Computed values

crystal; symmetry; functional; calculated isolated monolayer bandgap [eV]
YGeCl5; P21/m; r2SCAN+D4; 4.55